Simulation summary

When an O atom (neighbours Ga at 1.84 Å (which has 4 O), Ga at 1.88 Å (4 O), Zn at 2.00 Å (5 O)) in amorphous InGaZnO_x (In/Ga/Zn molar ratio 3/2/1) (defect-free quenched configuration #8) is calculated with HSE06 ΔSCF on r2SCAN geometries (remark: not checked against measurements; a learned potential made the glass), the core-electron binding energy shift ΔCEBE of O 1s from the O mean in the defect-free film is 0.25 eV.